Calculated properties

KLiInAs2 (C2/m) by r2SCAN+rVV10 -> Li quadrupolar coupling constant CQ (absolute value) 0.115 MHz, highest zero-field quadrupole resonance frequency of the Li nuclei 0.060 MHz, electric field gradient Vzz at In -6.75 ×10²¹ V/m², EFG asymmetry parameter η at the In site 0.62, In quadrupolar coupling constant CQ (absolute value) 126 MHz, highest zero-field quadrupole resonance frequency of the In nuclei 20.3 MHz
Ba2PuTiO6 (Fm-3m) by r2SCAN+U -> Ti quadrupolar coupling constant CQ (absolute value) 1.99 MHz, highest zero-field quadrupole resonance frequency of the Ti nuclei 0.427 MHz, electric field gradient Vzz at O 1.15 ×10²¹ V/m², EFG asymmetry parameter η at the O site 0.37, O quadrupolar coupling constant CQ (absolute value) 0.712 MHz, highest zero-field quadrupole resonance frequency of the O nuclei 0.208 MHz
BaIr2GaAs (I4mm) by DFT (r2SCAN) -> Ga quadrupolar coupling constant CQ (absolute value) 23.8 MHz, highest zero-field quadrupole resonance frequency of the Ga nuclei 11.9 MHz, electric field gradient Vzz at As -0.65 ×10²¹ V/m², EFG asymmetry parameter η at the As site 0.00, As quadrupolar coupling constant CQ (absolute value) 4.91 MHz, highest zero-field quadrupole resonance frequency of the As nuclei 2.45 MHz
TiNbZn (Fmm2) by DFT (r2SCAN) -> Nb quadrupolar coupling constant CQ (absolute value) 21.1 MHz, highest zero-field quadrupole resonance frequency of the Nb nuclei 3.36 MHz, electric field gradient Vzz at Zn -6.07 ×10²¹ V/m², EFG asymmetry parameter η at the Zn site 0.23, Zn quadrupolar coupling constant CQ (absolute value) 17.9 MHz, highest zero-field quadrupole resonance frequency of the Zn nuclei 5.31 MHz
Tl5SbS4Cl2 (Amm2) by r2SCAN+rVV10 -> Cl quadrupolar coupling constant CQ (absolute value) 6.37 MHz, highest zero-field quadrupole resonance frequency of the Cl nuclei 3.21 MHz
Cs2Na(CO3)2 (R-3m) by DFT (r2SCAN) -> O quadrupolar coupling constant CQ (absolute value) 6.05 MHz, highest zero-field quadrupole resonance frequency of the O nuclei 1.77 MHz
pyrolusite (manganese dioxide) by r2SCAN+U -> O quadrupolar coupling constant CQ (absolute value) 7.08 MHz, highest zero-field quadrupole resonance frequency of the O nuclei 2.09 MHz
PuMgBe2H8 (P-3) by DFT (r2SCAN) -> Be quadrupolar coupling constant CQ (absolute value) 0.084 MHz, highest zero-field quadrupole resonance frequency of the Be nuclei 0.043 MHz
CmZnSbO (P4/nmm) by DFT (r2SCAN) -> Sb quadrupolar coupling constant CQ (absolute value) 76.1 MHz, highest zero-field quadrupole resonance frequency of the Sb nuclei 22.8 MHz, electric field gradient Vzz at O -0.35 ×10²¹ V/m², EFG asymmetry parameter η at the O site 0.00, O quadrupolar coupling constant CQ (absolute value) 0.218 MHz, highest zero-field quadrupole resonance frequency of the O nuclei 0.065 MHz
Cs3SbSeS3 (R3c) by r2SCAN+rVV10 -> Sb quadrupolar coupling constant CQ (absolute value) 35.6 MHz, highest zero-field quadrupole resonance frequency of the Sb nuclei 10.7 MHz, electric field gradient Vzz at Se 48.3 ×10²¹ V/m², EFG asymmetry parameter η at the Se site 0.00, electric field gradient Vzz at S 19.4 ×10²¹ V/m², EFG asymmetry parameter η at the S site 0.03
Ti2RuGa3 (P63/mmc) by DFT (r2SCAN) -> Ru quadrupolar coupling constant CQ (absolute value) 35.4 MHz, highest zero-field quadrupole resonance frequency of the Ru nuclei 10.5 MHz, electric field gradient Vzz at Ga -7.82 ×10²¹ V/m², EFG asymmetry parameter η at the Ga site 0.23, Ga quadrupolar coupling constant CQ (absolute value) 32.3 MHz, highest zero-field quadrupole resonance frequency of the Ga nuclei 16.3 MHz
manganese sulfite (MnSO3) (R-3) by r2SCAN+U -> S quadrupolar coupling constant CQ (absolute value) 36.5 MHz, highest zero-field quadrupole resonance frequency of the S nuclei 18.3 MHz
Ta4NiP (P4/mcc) by DFT (r2SCAN) -> Ni quadrupolar coupling constant CQ (absolute value) 16.4 MHz, highest zero-field quadrupole resonance frequency of the Ni nuclei 8.20 MHz, electric field gradient Vzz at P 7.15 ×10²¹ V/m², EFG asymmetry parameter η at the P site 0.00
Sc2CrRh9 (P4/mmm) by DFT (r2SCAN) -> Cr quadrupolar coupling constant CQ (absolute value) 1.50 MHz, highest zero-field quadrupole resonance frequency of the Cr nuclei 0.750 MHz
CaLaPS (R3m) by r2SCAN+rVV10 -> La quadrupolar coupling constant CQ (absolute value) 10.9 MHz, highest zero-field quadrupole resonance frequency of the La nuclei 2.33 MHz, electric field gradient Vzz at P 1.04 ×10²¹ V/m², EFG asymmetry parameter η at the P site 0.00, electric field gradient Vzz at S -1.05 ×10²¹ V/m², EFG asymmetry parameter η at the S site 0.00
CaNiIn6 (P4/mmm) by DFT (r2SCAN) -> Ni quadrupolar coupling constant CQ (absolute value) 2.97 MHz, highest zero-field quadrupole resonance frequency of the Ni nuclei 1.49 MHz